Calculated properties

formula, system, method, remark, quadrupole coupling eQVzz/h of ²⁷Al [MHz]
wurtzite aluminum nitride, "V_{Al}-Sc_{Al}, charge 0, spin 3/2, about Cs symmetry, nucleus: Al with 4 N at 1.87 to 1.89 Å, 1.87 Å from the atom with the most spin, mean of 2 alike, the higher in isotropic coupling's size of 2 such", r2SCAN on HSE06 geometries, "the sign means little, as η is near 1", 2.57